DFT results

According to r²SCAN on r²SCAN+rVV10 geometries, a Zn atom (in C2H5Zn; bonded to C, and to 2 O of the surface) of reacted ZnEt2 (split into C2H5Zn (on O) and C2H5 (on In)) on InGaZnO4 (amorphous, bare surface) (adsorption density 0.86 nm⁻²) (remark: one small patch, and a learned potential made the glass; other products may be lower) has a Bader charge of Zn (ground state) of 0.99 e, a Bader charge of Zn (with the core hole, counting its charge) of 1.55 e and an adsorbate's gain of Bader electrons with the core hole (which overstates the charge transfer) of 0.20.
At the r²SCAN level, SiO2 (silica) (P3121) (α-quartz phase, (11-20) biaxial tension with equal in-plane strains, zero out-of-plane normal stress) (remark: past the first instability in r2SCAN) shows an in-plane normal stress (along [1-100], at the highest stress, positive in tension) of 46.4 GPa, an in-plane normal stress (perpendicular to [1-100] in the plane, at the highest stress, positive in tension) of 40.5 GPa, a shortest Si-O distance (among the unstrained crystal's neighbours, at the highest stress) of 1.69 Å and a longest Si-O distance (among the unstrained crystal's neighbours, at the highest stress) of 1.87 Å.